Simulation summary

HfO2/SiO2 on a (110)-oriented silicon substrate, model's 21 Hf atoms bonded to six O in the amorphous HfO2 in a stack by PBEsol on HSE06 geometries (remark: atoms' shifts narrowly missed their lab check; one small model of the interface; the frozen core made Hf's shifts 21% too large in test molecules) -> mean initial-state Hf 4f binding-energy shift (relative to the mean line inside the amorphous HfO2) 0.12 eV, lowest initial-state Hf 4f binding-energy shift (relative to the mean line inside the amorphous HfO2) -0.40 eV, highest initial-state Hf 4f binding-energy shift (relative to the mean line inside the amorphous HfO2) 0.58 eV
TaN(001)/a-HfO2/TaN(001) MIM structure with 4.8 added oxygen atoms per nm², model's 2 Hf atoms bonded to five O in the amorphous HfO2 in a stack by PBEsol on r²SCAN geometries (remark: atoms' shifts narrowly missed their lab check; one small model of the interface; the stack has a lower, rebuilt form; the shift's zero is unsure by a few tenths of an eV; the frozen core made Hf's shifts 21% too large in test molecules) -> mean initial-state Hf 4f binding-energy shift (relative to the mean line 3 to 5.5 Å from the metal in the amorphous HfO2) 0.23 eV, lowest initial-state Hf 4f binding-energy shift (relative to the mean line 3 to 5.5 Å from the metal in the amorphous HfO2) 0.21 eV, highest initial-state Hf 4f binding-energy shift (relative to the mean line 3 to 5.5 Å from the metal in the amorphous HfO2) 0.25 eV
amorphous HfO2 on amorphous SiO2, model's 2 Hf atoms bonded to eight O in the amorphous HfO2 in a stack by PBEsol on HSE06 geometries (remark: atoms' shifts narrowly missed their lab check; one small model of the interface; the frozen core made Hf's shifts 21% too large in test molecules) -> mean initial-state Hf 4f binding-energy shift (relative to the mean line inside the amorphous HfO2) 0.39 eV, lowest initial-state Hf 4f binding-energy shift (relative to the mean line inside the amorphous HfO2) 0.29 eV, highest initial-state Hf 4f binding-energy shift (relative to the mean line inside the amorphous HfO2) 0.49 eV
a-HfO2 between two TiN(001) contacts, model's 4 Hf atoms bonded to eight O in the amorphous HfO2 in a stack by PBEsol on r²SCAN geometries (remark: atoms' shifts narrowly missed their lab check; one small model of the interface; the stack has a lower, rebuilt form; the shift's zero is unsure by a few tenths of an eV; the frozen core made Hf's shifts 21% too large in test molecules) -> mean initial-state Hf 4f binding-energy shift (relative to the mean line 3 to 5.5 Å from the metal in the amorphous HfO2) 0.38 eV, lowest initial-state Hf 4f binding-energy shift (relative to the mean line 3 to 5.5 Å from the metal in the amorphous HfO2) 0.21 eV, highest initial-state Hf 4f binding-energy shift (relative to the mean line 3 to 5.5 Å from the metal in the amorphous HfO2) 0.52 eV
amorphous HfO2 on amorphous Al2O3, model's 22 Hf atoms bonded to seven O in the amorphous HfO2 in a stack by PBEsol on HSE06 geometries (remark: atoms' shifts narrowly missed their lab check; one small model of the interface; the frozen core made Hf's shifts 21% too large in test molecules) -> mean initial-state Hf 4f binding-energy shift (relative to the mean line inside the amorphous HfO2) 0.18 eV, lowest initial-state Hf 4f binding-energy shift (relative to the mean line inside the amorphous HfO2) -0.38 eV, highest initial-state Hf 4f binding-energy shift (relative to the mean line inside the amorphous HfO2) 0.96 eV